Calculated properties

MnWO4 (P2/c) by hybrid DFT (HSE06) => ΔHf -2.2 eV atom⁻¹; vs experiment: formation enthalpy -1305 kJ/mol, or -2.254 eV/atom (monoclinic, 298 K)
Si2BP (Pmm2) by DFT (r2SCAN) => ΔHf -0.1 eV atom⁻¹
MgCu2-type SrPt₂ by DFT (r2SCAN) => ΔHf -0.9 eV atom⁻¹
Pb₂Ti₃O₈ (No. 12) by r2SCAN+U => ΔHf -2.7 eV atom⁻¹